First-principles data

With HSE06, we obtain for a 2D slab of SSn (+3.2% uniaxial strain along the shortest lattice vector, other dimensions fixed) (remark: doubtful: the k-points may have missed a band edge, or a crossing of bands) an electron affinity (EA) of 3.1 eV. Calculations on a 2D slab of ordered GeS₀.₅Se₀.₅ (isotropic in-plane strain of +1%) with optB88-vdW yield an electron affinity (EA) of 3.4 eV. Calculations on a sheet of GeSb2Te4 with PBE0@PBE yield an electron affinity (EA) of 3.7 eV. With r2SCAN+D3(BJ), we obtain for a sheet of BiSbTe3 (remark: doubtful) an electron affinity (EA) of 4.2 eV. Calculations on a sheet of WMoO6 with PBE (remark: doubtful) yield an electron affinity (EA) of 7.8 eV. Calculations on a 2D slab of MoTe₂ (in-plane uniaxial ε = +4.5%, ⊥ shortest lattice translation) with PBEsol yield an electron affinity (EA) of 3.9 eV. Calculations on a 2D slab of CrGeTe₃ with HSE06 (remark: doubtful: the step to a band edge, which was taken from another method's bands, may not hold here) yield an electron affinity (EA) of 4.4 eV. Calculations on a 2D slab of S₂Sn with HSE06 yield an electron affinity (EA) of 5.3 eV. Calculations on a 2D slab of ClIn with PBE yield an electron affinity (EA) of 2.5 eV. With LDA, we obtain for a 2D slab of ordered MoS₀.₅Se₁.₅ (remark: doubtful) an electron affinity (EA) of 4.0 eV. Calculations on a 2D slab of BiCl₃ (in-plane uniaxial ε = +1.6%, ⊥ shortest lattice translation) with HSE06 yield an electron affinity (EA) of 4.3 eV. With PBEsol, we obtain for a 2D slab of AlSe (-0.75% uniaxial strain along the shortest lattice vector) an electron affinity (EA) of 3.6 eV. With HSE06@PBE, we obtain for a 2D slab of In₄SSeTe₂ (-0.75% uniaxial strain along the shortest lattice vector) (remark: doubtful) an electron affinity (EA) of 4.1 eV. Calculations on a 2D slab of ordered W₀.₅Mo₀.₅Se₂ (in-plane uniaxial ε = +2.25%, ⊥ shortest lattice translation) with WC yield an electron affinity (EA) of 3.9 eV. With r2SCAN, we obtain for a sheet of VReSe2S2 (+1% uniaxial strain in its plane, at right angles to a shortest lattice vector) (remark: doubtful) an electron affinity (EA) of 4.4 eV. With PBE+D3, we obtain for a 2D slab of BiClTe (+1.6% uniaxial strain along the shortest lattice vector, other dimensions fixed) (remark: doubtful) an electron affinity (EA) of 4.3 eV.